Simulation summary

Crystal & Space group & System & Theory & Remark & Result \\
\hline
cubic Ta$_2$WMn(110) surface & Fm-3m, No. 225 & 6.6 Å film & DFT-r2SCAN & doubtful & work function 4.80 eV \\
rhombohedral Sr$_2$Pd$_3$Ge & R-3m, No. 166 & neutral V$_\text{Ge}$, 24-atom cell, from the pure elements & DFT-HSE06 & doubtful: it includes the strain energy of another functional's geometry & formation energy 2.31 eV \\
orthorhombic Sn$_2$GeSi$_9$ & Pmm2, No. 25 & Al$_\text{Si}$ (site 4 of 9), 1 in 36 & DFT-HSE06 & - & calculated widest gap near the Fermi level 0.604 eV; calculated gap between filled and empty levels 0.000 eV \\
hexagonal MgNi$_2$In(10-10) surface & P6$_3$/mmc, No. 194 & 7.4 Å film & DFT (LDA) & - & surface energy 2.21 J/m2 \\
hexagonal AuIn(10-10) surface & P6$_3$/mmc, No. 194 & 3.7 Å film & DFT-r2SCAN & - & surface energy 0.64 J/m2 \\
AuAgIn & I4mm & (110) surface, 7.6 Å film & DFT-HSE06 & doubtful: it includes the strain energy of another functional's geometry & surface energy 0.47 J/m2 \\
monoclinic Bi$_2$SO$_6$(001) surface & C2/c, No. 15 & 3.9 Å film & DFT-HSE06 & - & ionization energy 7.12 eV \\
Ti4As3 & I-43d & - & DFT-r2SCAN & - & lattice constant a 7.669 Å \\
LaCuO3 & P21/c & (001) surface, 12.5 Å film & HISS & - & ionization energy 6.44 eV \\
stannite Cu$_2$CdSiTe$_4$ & - & vanadium at the Cd position, 1 in 4 & DD-r2SCANH & - & net spin moment of the cell 3 μB; largest spin moment on one atom 2.779 μB \\
rhombohedral In$_3$Al$_2$N$_4$As & R3m, No. 160 & - & DFT-PBEsol & - & elastic constant C33 239.1 GPa; elastic constant C44 37.09 GPa; Poisson's ratio (Hill average) 0.344; Vickers hardness (empirical estimate) 6.475 GPa; longitudinal speed of sound in a polycrystal 5.643 km/s; transverse speed of sound in a polycrystal 2.755 km/s \\
Al2SiTe & I-42d & (110) surface, 18.9 Å film & r2SCAN+SOC & doubtful: it includes the strain energy of another functional's geometry & surface energy 0.74 J/m2 \\
cubic CsKNaUCl$_6$ & F-43m, No. 216 & - & PBEsol+U & - & net magnetic moment 0.30 μB/atom \\
tetragonal CaGa$_4$(100) surface & I4/mmm, No. 139 & 8.6 Å film & DFT-PBEsol & - & density of states within about 0.2 eV of the Fermi level 0.394 states/eV per atom \\
Ti4CoAl3 & Cm & (010) surface, 4.5 Å film & DFT-r2SCAN & - & calculated band gap 0.00 eV \\
hexagonal ordered Ba$_{0.75}$Sr$_{0.25}$ & P-6m2, No. 187 & - & PET-OMAD-S (machine-learned potential) & - & formation energy 0.01 eV/atom \\